Simulation summary

1. lanthanum stannate (Fd3̄m, cubic): PBE0 computed direct gap Eg,dir 5.195 eV [observed: band gap = 4.3 eV (pyrochlore)]
2. Pt2SSe3, sheet: r2SCAN computed direct gap Eg,dir 1.813 eV
3. C₁₄H₁₄Cl₂N₂OZn (P1̄, triclinic): DD-RSH-CAM computed direct gap Eg,dir 4.401 eV
4. ilmenite-type zinc metatitanate (R3̄, rhombohedral), -0.5% uniaxial deformation along [0001]: PBEsol computed direct gap Eg,dir 3.062 eV [observed: unstrained ZnTiO3 (R-3): band gap = 3.06 eV]